First-principles data

Task: estimate the r2SCAN+rVV10 shifted to the HSE06 gap result for C27H18Br2 (C2).
Answer: static refractive index n(0) 1.82, high-frequency relative permittivity 3.32, index of refraction n for 589 nm light 1.88, static electronic birefringence 0.158, 589 nm birefringence 0.185 and Abbe number 17

Task: estimate the r2SCAN+rVV10 shifted to the HSE06 gap result for Yb2SI2 (R-3m).
Answer: static refractive index n(0) 2.65, high-frequency relative permittivity 7.01, index of refraction n for 589 nm light 2.74, static electronic birefringence 0.471, 589 nm birefringence 0.117 and photon energy hν at the 1 per micron onset of direct absorption 1.92 eV

Q: What does r2SCAN+U shifted to the HSE06 gap give for thallium indium molybdenum fluoride (Tl2InMoF6) (Pmmn)?
A: The static refractive index n(0) is 1.89, the high-frequency relative permittivity is 3.58, the index of refraction n for 589 nm light is 1.99, the static electronic birefringence is 0.099, the 589 nm birefringence is 0.155 and the Abbe number is 9.7.

Task: estimate the r2SCAN+U shifted to the HSE06 gap result for Na2CePuBr8 (P2/m).
Answer: static refractive index n(0) 1.71, high-frequency relative permittivity 2.92, index of refraction n for 589 nm light 1.73, static electronic birefringence 0.066, 589 nm birefringence 0.072 and Abbe number 40

Task: estimate the r2SCAN+U+rVV10 shifted to the HSE06 gap result for thallium copper manganese chloride (TlCuMn2Cl8) (P-3).
Answer: static refractive index n(0) 2.84, high-frequency relative permittivity 8.09, index of refraction n for 589 nm light 1.49, static electronic birefringence 0.306, 589 nm birefringence 0.018 and photon energy hν at the 1 per micron onset of direct absorption 0.94 eV

Q: What does r2SCAN+rVV10 shifted to the HSE06 gap give for Na2TiSb2Se6 (C2/m)?
A: The static refractive index n(0) is 3.97, the high-frequency relative permittivity is 15.7, the index of refraction n for 589 nm light is 2.22, the static electronic birefringence is 1.702, the 589 nm birefringence is 1.385 and the photon energy hν at the 1 per micron onset of direct absorption is 0.93 eV.

Measurements on La2S3 (γ, Th3P4-defect structure, I-43d) find a refractive index of 2.8 (at 550 nm) and an electronic permittivity of 7.
Q: What does r2SCAN+rVV10 shifted to the HSE06 gap give for alpha-La2S3?
A: The static refractive index n(0) is 2.60, the high-frequency relative permittivity is 6.76, the index of refraction n for 589 nm light is 2.83, the static electronic birefringence is 0.036, the 589 nm birefringence is 0.099 and the photon energy hν at the 1 per micron onset of direct absorption is 2.49 eV.

Task: estimate the r2SCAN+rVV10 shifted to the HSE06 gap result for C7H20ClO2PSi2 (P-1).
Answer: static refractive index n(0) 1.61, high-frequency relative permittivity 2.60, index of refraction n for 589 nm light 1.63, static electronic birefringence 0.049, 589 nm birefringence 0.053 and Abbe number 54

Task: estimate the r2SCAN shifted to the HSE06 gap result for Rb3VO3S (P21/m).
Answer: static refractive index n(0) 1.81, high-frequency relative permittivity 3.28, index of refraction n for 589 nm light 1.86, static electronic birefringence 0.072, 589 nm birefringence 0.101 and Abbe number 22

Task: estimate the r2SCAN shifted to the HSE06 gap result for Li2CuAsO4 (Pmn21).
Answer: static refractive index n(0) 1.82, high-frequency relative permittivity 3.30, index of refraction n for 589 nm light 1.87, static electronic birefringence 0.015, 589 nm birefringence 0.020 and photon energy hν at the 1 per micron onset of direct absorption 2.86 eV

Task: estimate the r2SCAN+U+rVV10 shifted to the HSE06 gap result for rubidium calcium titanium bromide (RbCaTiBr6) (C2/c).
Answer: static refractive index n(0) 1.77, high-frequency relative permittivity 3.12, index of refraction n for 589 nm light 1.81, static electronic birefringence 0.031, 589 nm birefringence 0.040 and photon energy hν at the 1 per micron onset of direct absorption 2.81 eV

Task: estimate the r2SCAN+rVV10 shifted to the HSE06 gap result for C18H6F18N2 (P-1).
Answer: static refractive index n(0) 1.63, high-frequency relative permittivity 2.67, index of refraction n for 589 nm light 1.67, static electronic birefringence 0.297, 589 nm birefringence 0.356 and Abbe number 20

Task: estimate the r2SCAN+rVV10 shifted to the HSE06 gap result for Re3Se4Cl (P-1).
Answer: static refractive index n(0) 3.33, high-frequency relative permittivity 11.1, index of refraction n for 589 nm light 4.23, static electronic birefringence 0.234, 589 nm birefringence 0.698 and photon energy hν at the 1 per micron onset of direct absorption 1.91 eV

Q: What does r2SCAN+rVV10 shifted to the HSE06 gap give for Tl2CrS3 (C2/c)?
A: The static refractive index n(0) is 3.33, the high-frequency relative permittivity is 11.1, the index of refraction n for 589 nm light is 3.33, the static electronic birefringence is 0.441, the 589 nm birefringence is 0.559 and the photon energy hν at the 1 per micron onset of direct absorption is 0.98 eV.

Task: estimate the r2SCAN shifted to the HSE06 gap result for praseodymium cadmium phosphide (PrCd3P3) (P63/mmc).
Answer: static refractive index n(0) 3.36, high-frequency relative permittivity 11.3, index of refraction n for 589 nm light 4.34, static electronic birefringence 0.109, 589 nm birefringence 0.105 and photon energy hν at the 1 per micron onset of direct absorption 1.65 eV

Q: What does r2SCAN shifted to the HSE06 gap give for strontium mercury zinc fluoride (SrHgZn2F8) (I-4)?
A: The static refractive index n(0) is 1.55, the high-frequency relative permittivity is 2.40, the index of refraction n for 589 nm light is 1.56, the static electronic birefringence is 0.003, the 589 nm birefringence is 0.003 and the Abbe number is 58.

Q: What does r2SCAN shifted to the HSE06 gap+SOC give for TaHPo2 (R3m)?
A: The static refractive index n(0) is 3.85, the high-frequency relative permittivity is 14.8, the index of refraction n for 589 nm light is 4.77, the static electronic birefringence is 0.429, the 589 nm birefringence is 1.402 and the photon energy hν at the 1 per micron onset of direct absorption is 1.45 eV.

Task: estimate the r2SCAN shifted to the HSE06 gap result for trigonal Li2ZrF6.
Answer: static refractive index n(0) 1.50, high-frequency relative permittivity 2.25, index of refraction n for 589 nm light 1.51, static electronic birefringence 0.007, 589 nm birefringence 0.008 and Abbe number 84

Q: What does r2SCAN shifted to the HSE06 gap give for RbLu2CuSeS3 (Cmcm)?
A: The static refractive index n(0) is 2.41, the high-frequency relative permittivity is 5.81, the index of refraction n for 589 nm light is 2.57, the static electronic birefringence is 0.138, the 589 nm birefringence is 0.178 and the photon energy hν at the 1 per micron onset of direct absorption is 2.29 eV.

Task: estimate the r2SCAN+U shifted to the HSE06 gap result for V2O4F (Cc).
Answer: static refractive index n(0) 2.03, high-frequency relative permittivity 4.12, index of refraction n for 589 nm light 2.12, static electronic birefringence 0.208, 589 nm birefringence 0.229 and Abbe number 13

Task: estimate the r2SCAN+rVV10 shifted to the HSE06 gap result for C7H7N5O2S (P-1).
Answer: static refractive index n(0) 1.79, high-frequency relative permittivity 3.20, index of refraction n for 589 nm light 1.83, static electronic birefringence 0.369, 589 nm birefringence 0.405 and Abbe number 25

Task: estimate the r2SCAN+rVV10 shifted to the HSE06 gap result for AlPSe2S2 (P222).
Answer: static refractive index n(0) 2.17, high-frequency relative permittivity 4.73, index of refraction n for 589 nm light 2.27, static electronic birefringence 0.113, 589 nm birefringence 0.121 and photon energy hν at the 1 per micron onset of direct absorption 2.97 eV

Task: estimate the r2SCAN+U shifted to the HSE06 gap result for sodium uranium fluoride (Na2UF6) (P321).
Answer: static refractive index n(0) 1.53, high-frequency relative permittivity 2.35, index of refraction n for 589 nm light 1.54, static electronic birefringence 0.012, 589 nm birefringence 0.014 and Abbe number 66

Task: estimate the r2SCAN+rVV10 shifted to the HSE06 gap result for potassium gadolinium telluride (KGdTe4) (P4/nbm).
Answer: static refractive index n(0) 3.10, high-frequency relative permittivity 9.64, index of refraction n for 589 nm light 4.03, static electronic birefringence 0.954, 589 nm birefringence 2.091 and photon energy hν at the 1 per micron onset of direct absorption 1.70 eV

Q: What does r2SCAN+rVV10 shifted to the HSE06 gap give for C13H9Cl2N5O2S (P-1)?
A: The static refractive index n(0) is 1.80, the high-frequency relative permittivity is 3.26, the index of refraction n for 589 nm light is 1.85, the static electronic birefringence is 0.283, the 589 nm birefringence is 0.315 and the Abbe number is 23.

Task: estimate the r2SCAN+rVV10 shifted to the HSE06 gap result for potassium mercury tin telluride (K2HgSnTe4) (I-42m).
Answer: static refractive index n(0) 2.88, high-frequency relative permittivity 8.32, index of refraction n for 589 nm light 3.60, static electronic birefringence 0.414, 589 nm birefringence 1.131 and photon energy hν at the 1 per micron onset of direct absorption 1.61 eV

Task: estimate the r2SCAN+rVV10 shifted to the HSE06 gap result for C8H24InPSi2 (P-1).
Answer: static refractive index n(0) 1.73, high-frequency relative permittivity 2.99, index of refraction n for 589 nm light 1.76, static electronic birefringence 0.013, 589 nm birefringence 0.014 and Abbe number 30

Q: What does r2SCAN shifted to the HSE06 gap give for actinium tin fluoride (AcSnF7) (P21)?
A: The static refractive index n(0) is 1.44, the high-frequency relative permittivity is 2.07, the index of refraction n for 589 nm light is 1.45, the static electronic birefringence is 0.008, the 589 nm birefringence is 0.008 and the Abbe number is 90.

Q: What does r2SCAN+rVV10 shifted to the HSE06 gap give for C4H10N16O8 (P-1)?
A: The static refractive index n(0) is 1.80, the high-frequency relative permittivity is 3.24, the index of refraction n for 589 nm light is 1.85, the static electronic birefringence is 0.398, the 589 nm birefringence is 0.461 and the Abbe number is 19.

Task: estimate the r2SCAN+rVV10 shifted to the HSE06 gap result for barium yttrium aluminum sulfide (BaYAlS4) (P21/m).
Answer: static refractive index n(0) 2.26, high-frequency relative permittivity 5.13, index of refraction n for 589 nm light 2.36, static electronic birefringence 0.065, 589 nm birefringence 0.064 and Abbe number 18

Q: What does r2SCAN+rVV10 shifted to the HSE06 gap give for CsOsHCl6 (P-1)?
A: The static refractive index n(0) is 2.00, the high-frequency relative permittivity is 3.98, the index of refraction n for 589 nm light is 2.10, the static electronic birefringence is 0.205, the 589 nm birefringence is 0.177 and the photon energy hν at the 1 per micron onset of direct absorption is 1.67 eV.

Q: What does r2SCAN shifted to the HSE06 gap give for SrTeF6 (C2/m)?
A: The static refractive index n(0) is 1.66, the high-frequency relative permittivity is 2.75, the index of refraction n for 589 nm light is 1.69, the static electronic birefringence is 0.051, the 589 nm birefringence is 0.046 and the Abbe number is 28.